Compound  System  Functional  Remark  Ionisation energy [eV]
Bi₃SbS₆  2D slab  DFT (PBE)  doubtful  6.13
Hg₃AsSe₄I  2D slab, in-plane ε_xx = ε_yy = +1%  DFT-LDA  doubtful  5.82
HfSeS  2D slab  RPBE  -  5.83
SnSe  2D slab, in-plane ε_xx = ε_yy = +0.75%  HSE06@PBE  -  4.58
SnBi₂Te₄  2D slab, in the GeBi₂Te₄ lattice  DFT-LDA  -  4.99
MnBiSbTe₄  2D slab, in-plane ε_xx = ε_yy = +3.6%  r2SCAN+rVV10  -  5.10
GeInSbSe4  sheet, on the lattice of GeBiSbSe4  DFT-LDA  doubtful  5.57
NbS₂Cl₂  2D slab  DFT (PBEsol)  -  5.59
MgAl₂H₈  2D slab, in-plane ε_xx = ε_yy = +0.5%  LAK  -  8.23
Ga₃TeS₂  2D slab  DFT (PBEsol)  -  5.68
InI  2D slab  DFT (PBEsol)  -  4.71
TiPtS₂Se₂  2D slab  DFT (PBEsol)  doubtful  5.23
SnS2  sheet  r2SCAN meta-GGA  -  7.12
WTe₂  2D slab, in-plane ε_xx = ε_yy = +0.5%  r2SCAN meta-GGA  -  4.90
Ge₂PBr  2D slab  DFT-LDA  -  5.73
GeSb₂SeTe₃  2D slab, uniaxial strain ε_xx = -1%, x ∥ shortest lattice vector  HSE06 hybrid DFT  doubtful: the k-points may have missed a band edge, or a crossing of bands  5.07